Calculated properties

UPb (space group I41/amd) by HSE06 => density of states within about 0.2 eV of the Fermi energy 0.697 states/eV per atom, spin polarization near E_F 31.33 %, largest local magnetic moment (spin contribution) 2.753 Bohr magnetons
intermetallic NiZn7 (space group Fm-3m), -3.6% biaxial strain parallel to (111), zero out-of-plane strain by LDA => density of states within about 0.2 eV of the Fermi energy 0.252 states/eV per atom
intermetallic CoPd7 (space group Fm-3m), at the lattice parameters of CoFe7 by r2SCAN+rVV10 => density of states within about 0.2 eV of the Fermi energy 0.917 states/eV per atom, spin polarization near E_F -40.00 %, largest local magnetic moment (spin contribution) 2.187 Bohr magnetons
WC-type ruthenium monoboride, -1.6% uniaxial strain parallel to [11-20] by r2SCAN => density of states within about 0.2 eV of the Fermi energy 0.255 states/eV per atom, ⟨v_F⟩ 7.108 10⁵ m/s, E_strained − E_unstrained 4.113 meV atom⁻¹, uniaxial stress (+ tensile, − compressive) -8.214 GPa
intermetallic HfAu4 (space group I4/mmm), at the lattice parameters of NbAu4 by rMS-RPBEl => density of states within about 0.2 eV of the Fermi energy 0.545 states/eV per atom
intermetallic Ir7Cd (space group Fm-3m) by rMS-RPBEl (remark: doubtful) => density of states within about 0.2 eV of the Fermi energy 0.790 states/eV per atom
barium lead ruthenium germanide BaPbRuGe2 (space group I4mm) by HSE06 => density of states within about 0.2 eV of the Fermi energy 0.540 states/eV per atom
STeW (space group P2/m), at the lattice parameters of TiSTe by r2SCAN => density of states within about 0.2 eV of the Fermi energy 0.440 states/eV per atom
intermetallic Pd2CuIn (space group P4/mmm) by WC => density of states within about 0.2 eV of the Fermi energy 0.211 states/eV per atom, ⟨v_F⟩ 6.099 10⁵ m/s
intermetallic Y5LiIn4 (space group P4/mmm), at 3 GPa by rMS-RPBEl => density of states within about 0.2 eV of the Fermi energy 0.657 states/eV per atom
intermetallic MnFe5Ga4 (space group P4/mmm) by LDA => density of states within about 0.2 eV of the Fermi energy 1.218 states/eV per atom, spin polarization near E_F -16.94 %, largest local magnetic moment (spin contribution) 1.896 Bohr magnetons
hafnium telluride Hf3Te2 (space group I4/mmm), +2.25% uniaxial strain parallel to [100] by vdW-DF2 => density of states within about 0.2 eV of the Fermi energy 0.640 states/eV per atom, E_strained − E_unstrained 3.503 meV atom⁻¹, uniaxial stress (+ tensile, − compressive) 1.746 GPa
iron palladium sulfide FePdS2 (space group P-6m2), -1% uniaxial strain parallel to [0001] by LDA => density of states within about 0.2 eV of the Fermi energy 0.804 states/eV per atom, ⟨v_F⟩ 2.981 10⁵ m/s, largest local magnetic moment (spin contribution) 0.000 Bohr magnetons, spin polarization near E_F -22.33 %
Nb2Co3Al3 (space group P4mm), +2.25% uniaxial strain along [110], other dimensions held by r2SCAN => density of states within about 0.2 eV of the Fermi energy 0.681 states/eV per atom, E_strained − E_unstrained 6.441 meV atom⁻¹, uniaxial stress (+ tensile, − compressive) 6.856 GPa
Al4AsGaN4 (space group I-4m2), -1.5% uniaxial strain parallel to [001] by r2SCAN+rVV10 => density of states within about 0.2 eV of the Fermi energy 0.098 states/eV per atom, E_strained − E_unstrained 1.146 meV atom⁻¹, uniaxial stress (+ tensile, − compressive) -1.919 GPa
Ni7Si (space group P-6m2) by HISS (remark: doubtful: the cell isn't fully relaxed) => density of states within about 0.2 eV of the Fermi energy 0.258 states/eV per atom, spin polarization near E_F -32.86 %, largest local magnetic moment (spin contribution) 1.062 Bohr magnetons
hafnium tantalum selenide Hf2TaSe6 (space group C2/m) by r2SCAN+D3(BJ) => density of states within about 0.2 eV of the Fermi energy 0.304 states/eV per atom
platinum palladium germanide PtPd3Ge2 (space group P-6m2), at the lattice parameters of PtNi3Ge2 by PBEsol+SOC => density of states within about 0.2 eV of the Fermi energy 0.374 states/eV per atom
intermetallic ScRhPtSn (space group I-4m2), +4.5% biaxial strain parallel to (110), zero out-of-plane strain by PBEsol => density of states within about 0.2 eV of the Fermi energy 0.518 states/eV per atom, ⟨v_F⟩ 2.567 10⁵ m/s, E_strained − E_unstrained 75.72 meV atom⁻¹, average in-plane normal stress (+ tensile, − compressive) 14.59 GPa
KNi2Sb2P2 (space group Immm) by PBEsol => density of states within about 0.2 eV of the Fermi energy 0.416 states/eV per atom
strontium copper fluoride SrCu2F6 (space group C2/m) by BEEF-vdW => density of states within about 0.2 eV of the Fermi energy 0.330 states/eV per atom
intermetallic Sr2Rh3Pt (space group R-3m), at 2.5 GPa by TPSS => density of states within about 0.2 eV of the Fermi energy 0.849 states/eV per atom
intermetallic NbAl6 (space group C2/m), [001] axis strained by +1.6%, remaining dimensions unchanged by r2SCAN+SOC => density of states within about 0.2 eV of the Fermi energy 0.452 states/eV per atom
PdAg (space group P21/m) by PBEsol => density of states within about 0.2 eV of the Fermi energy 0.471 states/eV per atom, ⟨v_F⟩ 5.631 10⁵ m/s, Voigt–Reuss–Hill shear modulus 47.96 GPa, E_VRH 130.6 GPa, Poisson's ratio (Hill) 0.361, longitudinal wave velocity of the polycrystalline aggregate 4.389 km s⁻¹
nickel gold carbide Ni3AuC (space group Pm-3m), at the lattice parameters of Ni3AuO by r2SCAN+rVV10 => density of states within about 0.2 eV of the Fermi energy 0.645 states/eV per atom, spin polarization near E_F 14.71 %, largest local magnetic moment (spin contribution) 0.300 Bohr magnetons
GeNi3Te4 (space group I-42m) by r2SCAN+rVV10 => density of states within about 0.2 eV of the Fermi energy 0.664 states/eV per atom
nickel copper chloride NiCuCl6 (space group R-3) by LDA => density of states within about 0.2 eV of the Fermi energy 1.292 states/eV per atom
MoNi7 (space group P-6m2), -1% biaxial strain in the (0001) plane by PBEsol => density of states within about 0.2 eV of the Fermi energy 1.142 states/eV per atom, E_strained − E_unstrained 3.460 meV atom⁻¹, average in-plane normal stress (+ tensile, − compressive) -4.905 GPa
intermetallic EuAgGa3 (space group I4mm) by PBEsol (remark: not the ground state) => density of states within about 0.2 eV of the Fermi energy 1.354 states/eV per atom, spin polarization near E_F 75.27 %, largest local magnetic moment (spin contribution) 6.511 Bohr magnetons
intermetallic Mg2CoAl (space group P63/mmc), at the lattice parameters of Mg2PtAl by PBEsol => density of states within about 0.2 eV of the Fermi energy 0.842 states/eV per atom, Voigt–Reuss–Hill shear modulus 30.18 GPa, E_VRH 77.05 GPa, elastic stiffness constant C11 103.7 GPa, elastic stiffness constant C12 49.83 GPa, elastic stiffness constant C13 35.54 GPa
indium aluminum sulfide InAlS2 (space group C2/m) by r2SCAN+rVV10 => density of states within about 0.2 eV of the Fermi energy 0.036 states/eV per atom, structural energy difference relative to the I4/mcm form 61.28 meV atom⁻¹
Ag5CuO2Te (space group P4/mmm), at the lattice parameters of Na5CuO2Te by r2SCAN => density of states within about 0.2 eV of the Fermi energy 0.155 states/eV per atom